First-principles data

Compound & Symmetry & Functional & Remark & E_form [eV/atom] \\
\hline
Hf3ZrV2N6 & P-6m2 & HSE & doubtful: it includes the strain energy of another functional's geometry & -1.39 \\
BaRuAs & P4/nmm & mBEEF & - & -0.79 \\